Calculated properties

| Crystal | Space group | Case | Method | Formation energy [eV] |
|---|---|---|---|---|
| In2Ti2O7 | C2/m, #12 | neutral O vacancy, site 8j at 0.23 0.17 0.21, O-rich | r²SCAN | 4.73 |